[r2SCAN+rVV10] amorphous Al2O3 film surface with an areal OH density of 7.2/nm², reaction [C5H7O2]* + MoOF4 → F* + [C5H7O2]MoOF3* at a full inhibitor layer of acetylacetone (enol) (bound by Hacac + OH* → C5H7O2* + H2O; 3.6 per nm²), less one molecule per cell,, A = 1.11 nm² per cell (remark: one patch of a glass that a learned potential made; the slab has a lower form): transition-state Mo–O distance (reacting atoms) = 2.35 Å, transition-state F–Al distance (reacting atoms) = 2.55 Å, transition-state Mo–F distance (reacting atoms) = 2.07 Å